DFT results

Compound; Symmetry; System; Functional; Result; experiment
O₂Si; I4̄m2; -; PBEsol; electron effective mass 0.63 electron masses; O2Si (amorphous): electron mass 0.5 m_e (film, tunnelling effective mass, thermally grown thin oxide, Fowler-Nordheim tunnelling)
HgMnNi₂; Fm3̄m; on the lattice of Ni2MnIn; PBE; magnetic moment 1.14 μB per atom; -
half-Heusler ScPdSb; F-43m; -; MACE-MPA-0 (machine-learned potential); "longitudinal speed of sound in a polycrystal 4.512 km/s; transverse speed of sound in a polycrystal 2.239 km/s; elastic Debye temperature 268.9 K"; -
In3GaTe2Se2; P3m1; -; PBE+D3(BJ); volume 31.0 Å³ per atom; -